Crystal	Space group	Theory	ΔHf [eV/atom]
ordered Sc0.2Ga0.6In0.2N	Imm2	PBEsol	-0.41
La2PtCuP2	P-6m2	r2SCAN	-1.32